Computed values

At the r²SCAN+rVV10 level, a surface O atom (bonded to 3 In, and to Hf of the adsorbate; 0.2 Å below the adsorbate-free surface's top heavy atom; one of 3 alike) beside reacted HfCl4 (split into Cl3Hf (on In and O) and Cl (on In)) on bare bixbyite In2O3(111) (coverage 0.56 per nm²) (remark: other products may be lower) shows a shortest bond length O-In of 2.23 Å, a longest bond length O-In of 2.48 Å and a bond length O-Hf (to the adsorbate) of 2.04 Å.